DFT results

compound	system	method	remark	harmonic vibrational wavenumber ν̃ [cm-1]
SiO2(101) (α-cristobalite, 4.9 single silanols/nm²)	band of the torsion of OH bonded to Si (one mode per cell) at the reacting site before the step O-HfCl3* + N2H4 → O-HfCl2(NHNH2)* + HCl (earlier: HfCl4 binds at O-H and loses Cl as HCl), lateral cell size 1.6 nm²	rev-vdW-DF2	such values missed their lab check in r2SCAN+rVV10	501